Calculated properties

When the recoil ejection of H from the surface of α-cristobalite SiO2(101) with 4.9 Si-CH3 per nm² (kick along the outward normal to the H atom, which has 1 H-C bond to the surface and is outermost, 1.63 nm² cell at 0 K, one trajectory after a recoil of 5.198 eV) is calculated with r2SCAN molecular dynamics, the largest force drawing H back toward the surface is 4.26 eV/Å, the outward z-displacement of H at max. force is 0.62 angstrom, the off-normal flight angle at the point of H escape is 57 deg, the E_∥ of H as it clears the surface is 0.15 eV, the E_kin of the slab at the instant the ejected H clears the surface is 0.13 eV and the max atomic displacement (slab atoms, at the time of H escape) is 1.13 angstrom.

We ran rev-vdW-DF2 on the reaction Mo(C6H6)2(g) → Mo(s) + 2 C6H6(g) (remark: this method missed its lab check, putting depositions too far uphill) and found that its E_elec(products) − E_elec(reactants) is -1.50 eV, its reaction free energy ΔG(T = 200 °C, p_i = 1 bar for each gas) is -2.27 eV, its reaction free energy ΔG(T = 300 °C, p_i = 1 bar for each gas) is -2.43 eV and its reaction free energy ΔG(T = 400 °C, p_i = 1 bar for each gas) is -2.59 eV.

We ran rev-vdW-DF2 on the Si-terminated PtSi(011) surface with one Si atom at 5.1 Å depth replaced by Cl (axes b < a < c) (remark: this method missed its lab check on pure metals) and found that its substitutional formation energy E_f (μ_Cl from gaseous HCl minus 1/2 H2, μ_Si from bulk solid Si) is 3.01 eV.

We ran ωB97M-V/SMD//B3LYP-D4 on the solution-phase oxidation by HO2⁻ of the Ge–Si linkage in Ge(GeH3)(SiH3)(OH)–SiH3 (a cluster mimicking SiGe, with water as solvent) (3 further explicit waters, etchant at 1 mol/L, multistep oxidation) (remark: this method missed its lab check; ωB97M-V's barriers for Ge and SiGe are far above those from measured etch rates) and found that its ΔE‡_elec(gas) contribution to ΔG‡ (25 °C) is 63.8 kJ mol⁻¹, its ΔΔG‡_solv (continuum model, 25 °C) is -10.1 kJ mol⁻¹, its ΔZPE‡ at 25 °C is -7.1 kJ mol⁻¹, its thermal enthalpy component of the free energy barrier at 25 °C is 0.8 kJ mol⁻¹ and its entropic barrier −TΔS‡ at 25 °C is -2.1 kJ mol⁻¹.

We ran DFT (r2SCAN) on argon incorporated on the ruthenium sublattice (Ar_Ru) in cubic ruthenium aluminide [Pm-3m] (remark: not checked against measurements; may not be converged with the cell's size) and found that its defect formation energy relative to the lowest-energy Ar site at the Ru-rich limit where a native defect becomes spontaneous is 0.00 eV, its defect formation energy relative to the lowest-energy Ar site at the Al-rich limit where a native defect becomes spontaneous is 0.00 eV and its ΔE_f relative to the most stable Ar site (midpoint chemical potentials) is 0.00 eV.

We ran r2SCAN ΔSCF on r2SCAN+rVV10 geometries on a C atom (bonded to H, 2 C and Ti; one of 10 alike) of gaseous bis(cyclopentadienyl)dimethyltitanium (TiCp2Me2) (isolated molecule) and found that its E_B(C 1s) (E_vac = 0, calibrated to one experimental line) is 290.05 eV, its carbon 1s core-electron binding energy shift (ΔCEBE) from C bonded to 4 H in gaseous CH4 is -0.79 eV, its C 1s XPS shift due to initial-state effects, relative to C with 4 bonded H neighbors in CH4 vapor is 0.89 eV and its core-hole screening part of the C 1s CLS relative to C coordinated to 4 H in an isolated CH4 molecule is -1.68 eV.

We ran hybrid DFT (HSE06) on a regular Si-Si bond near the interface of Si4O5N2 on Si(001) (1.0 Å into the Si from interface 1, total charge 0, reaction: among the atoms of Si-Si + HCl, a step that breaks Si-Si and Cl-H and forms Si-H, Si-Cl and Si-H) (remark: one path at one site in one model; not checked against measurements) and found that its E_FS − E_IS is 0.35 eV.

When oxygen hopping between interstitial positions in hexagonal osmium [P63/mmc] (in the fastest direction, along [001], under 1 bar of O2, as if the solution stayed dilute and no compound formed) is calculated with r2SCAN + harmonic transition-state theory (remark: this method missed its lab check on diffusivities; reaching this path from the most stable site may cost more), the base-10 logarithm of the permeability in atoms per meter per second at 100 °C is -38.6, the base-10 logarithm of the permeability in atoms per meter per second at 400 °C is -13.6 and the base-10 logarithm of the permeability in atoms per meter per second at 800 °C is -2.0.